Simulation summary

Task: estimate the HISS result for interstitial H near the Si$_{3}$N$_{4}$/GaN(1-100) interface (5.8 Å into the GaN from interface 2, bonded to 1 Ga + 1 N at charge +1, bonded to 3 Ga at charge -1) (remark: one site in one model; the same calculation in HSE06 missed its lab check).
Answer: transition level above valence band of GaN (+1/-1) 3.26 eV